Calculated properties

Calculations on K10Na9Cl19 (C2/m, No. 12) with r2SCAN+rVV10 yield a formation energy of -2.18 eV atom⁻¹.

With r2SCAN+rVV10, we obtain for Ti2NbAu (P42/mmc, No. 131) a formation energy of -0.32 eV atom⁻¹.

With hybrid DFT (HSE06), we obtain for Mg2GeAs2 (Cm, No. 8) a formation energy of -0.33 eV atom⁻¹.

Calculations on RbBaAs (F-43m, No. 216) with r2SCAN+rVV10 yield a formation energy of -0.90 eV atom⁻¹.